Simulation summary

When the Pt-Cu-Al compound PtCu2Al6 in I4/mmm (under 3 GPa) is calculated with PW91, the near-Fermi-level density of states (DOS, window half-width ≈ 0.2 eV) is 0.300 states/eV per atom. When Cu6SbAsS8 in Pm (under biaxial strain of +1.2% in the (100) plane) is calculated with PET-OMAD-S (machine-learned potential), the volume per atom is 19 Å³/atom. When ZnIn2O4 in I4/mmm (on the lattice of ZnLa2O4) is calculated with DFT-PBEsol, the near-Fermi-level density of states (DOS, window half-width ≈ 0.2 eV) is 0.135 states/eV per atom. We ran PBE+D3(BJ) on Pt3Se4S2 in R3 (under biaxial strain of +2% in the (0001) plane) (remark: doubtful) and found that its near-Fermi-level density of states (DOS, window half-width ≈ 0.2 eV) is 0.182 states/eV per atom.